First-principles data

Task: estimate the r²SCAN+rVV10 result for a near-interface O dangling-bond defect (O bonded to two Hf) with additional H in a-HfO2/monolayer WSe2 (a-HfO2 side of interface 2, d = 1.4 Å) (remark: one site in one model; a lower structure may be missing; not checked against measurements).
Answer: binding energy (positive if bound) relative to interstitial H 5.3 Å into the amorphous HfO2 (Fermi level at the VBM of monolayer WSe2) 1.22 eV, binding energy (positive if bound) relative to interstitial H 5.3 Å into the amorphous HfO2 (Fermi level at mid-gap of monolayer WSe2) 1.22 eV and binding energy (positive if bound) relative to interstitial H 5.3 Å into the amorphous HfO2 (Fermi level at the CBM of monolayer WSe2) 0.97 eV